First-principles data

- rutile GeO2 (P42/mnm), Gd on Ge's site: r2SCAN non-4f unpaired-electron count for net charge 0 1, non-4f unpaired-electron count for net charge -1 0.0